Computed values

Within PBEsol, a (10-10) slab of hexagonal ScAgGe in P-62m, no. 189 (t_film = 3.9 Å) is found to have a work function of 4.21 eV.